Simulation summary

According to HSE06 on r2SCAN geometries, an O atom (bonded to 1 In, 1 Ga and 1 Zn at 1.80 to 2.16 Å) in a-InGaZnO₄ obtained at a quenching rate of 3 K ps⁻¹ (pristine, quenched model 2) (remark: such values missed their lab check; a learned potential made the glass) has a quadrupole coupling C_Q of ¹⁷O of 5.15 MHz.